First-principles data

We ran HSE06+BSE on CaZrO3 (No. 167) (with the lattice vectors of SrZrO3) and found that its index of refraction at 589 nm (excitons included) is 2.179. In experiments on unstrained CaZrO3 (orthorhombic perovskite, Pnma), the refractive index is 2.06 (at 589 nm, greatest principal value).
We ran HSE06+BSE on CsKBr2 (Fm-3m) (on the lattice of RbKBr2) and found that its index of refraction at 589 nm (excitons included) is 1.940.
When CdSeO4 (No. 31) (with the lattice vectors of MgSeO4) is calculated with HSE06+BSE, the index of refraction at 589 nm (excitons included) is 1.931.
We ran G0W0+BSE on GaN (+1.2% [11-20] uniaxial strain) and found that its index of refraction at 589 nm (excitons included) is 2.532. Experimentally, unstrained GaN (wurtzite, P63mc) has a refractive index of 2.3 (300 K).
When SiGe3O8 (No. 3) is calculated with HSE06+BSE, the index of refraction at 589 nm (excitons included) is 1.950.
When GaAlN2 (No. 115) (ε_biax = +1.6% in the (001) plane) is calculated with G0W0+BSE, the index of refraction at 589 nm (excitons included) is 2.318.
We ran HSE06+BSE on B6AsN5 (P31m) and found that its index of refraction at 589 nm (excitons included) is 2.362.
We ran HSE06+BSE on CsLiS (No. 194) and found that its index of refraction at 589 nm (excitons included) is 2.221.
When BaMg2O3 (Immm) (+1.6% biaxial strain in the (100) plane) is calculated with HSE06+BSE, the index of refraction at 589 nm (excitons included) is 2.017.
When SrHOI (P63mc) is calculated with HSE06+BSE, the index of refraction at 589 nm (excitons included) is 2.006.
We ran HSE06+BSE on MgLu2HfO6 (No. 146) and found that its index of refraction at 589 nm (excitons included) is 2.053.
When ilmenite-type ZnSiO3 (R-3) is calculated with G0W0+BSE, the index of refraction at 589 nm (excitons included) is 1.860. Measurements on ZnSiO3 (amorphous) find a refractive index of 1.65 (at 589 nm).
When Mg2OS (No. 59) (ε_biax = +0.8% in the (001) plane) is calculated with HSE06+BSE, the index of refraction at 589 nm (excitons included) is 2.277.
When RbLiBr2 (No. 71) is calculated with HSE06+BSE, the index of refraction at 589 nm (excitons included) is 1.819.
We ran HSE06+BSE on NaZnTeH (R-3m) and found that its index of refraction at 589 nm (excitons included) is 2.830.
When BaSr3Hf4O12 (No. 123) (with the lattice vectors of BaSr3Ti4O12) is calculated with G0W0+BSE, the index of refraction at 589 nm (excitons included) is 2.029.
We ran HSE06+BSE on MgLa2SiO6 (No. 87) and found that its index of refraction at 589 nm (excitons included) is 2.139.
We ran G0W0+BSE on Ga2O3 (Pbcn) (+2% uniaxial strain along [001]) and found that its index of refraction at 589 nm (excitons included) is 2.042. Experiment gives unstrained Ga2O3 (C2/m) a refractive index of 1.93.
When MgS (No. 136) (+2% biaxial strain in (110), no Poisson relaxation) is calculated with HSE06+BSE, the index of refraction at 589 nm (excitons included) is 2.246. Measurements on unstrained MgS (Fm-3m) find a refractive index of 2.271 (at 589 nm, 298 K).
We ran HSE06+BSE on AlN (-2.4% biaxial strain in (11-20), no Poisson relaxation) and found that its index of refraction at 589 nm (excitons included) is 2.183. Experimentally, unstrained AlN (P63mc) has a refractive index of 2.2.
When γ-GeSi2N4 (pressurized to 5 GPa) is calculated with HSE06+BSE, the index of refraction at 589 nm (excitons included) is 2.317.
We ran HSE06+BSE on Ca4GeS5 (No. 79) (pressurized to 2 GPa) and found that its index of refraction at 589 nm (excitons included) is 2.744.
When Fr2BaSrF6 (Fm-3m) (-1% biaxial strain in the (111) plane) is calculated with HSE06+BSE, the index of refraction at 589 nm (excitons included) is 1.569.
When MgLuAlO4 (No. 74) (-1% [010] uniaxial strain) is calculated with HSE06+BSE, the index of refraction at 589 nm (excitons included) is 1.903.
When Pb2F2ClBr (No. 99) is calculated with HSE06+BSE, the index of refraction at 589 nm (excitons included) is 2.466.
When Li2YScSeS3 (Pm) is calculated with G0W0+BSE, the index of refraction at 589 nm (excitons included) is 2.616.
When Hf3GeO8 (No. 71) is calculated with HSE06+BSE, the index of refraction at 589 nm (excitons included) is 2.104.
When orthorhombic MgSiN2 (-2.4% [100] uniaxial strain) is calculated with HSE06+BSE, the index of refraction at 589 nm (excitons included) is 2.145.
When AlBN2 (No. 156) (pressurized to 6 GPa) is calculated with HSE06+BSE, the index of refraction at 589 nm (excitons included) is 2.259.
When Mg5ZnO6 (No. 123) (ε_biax = +3% in the (001) plane) is calculated with HSE06+BSE, the index of refraction at 589 nm (excitons included) is 1.883.
When YLuO3 (No. 62) (ε_biax = +1.5% in the (001) plane) is calculated with HSE06+BSE, the index of refraction at 589 nm (excitons included) is 2.085.
When InAl2P3 (No. 156) (ε_biax = +0.5% in the (0001) plane) is calculated with HSE06+BSE, the index of refraction at 589 nm (excitons included) is 3.314.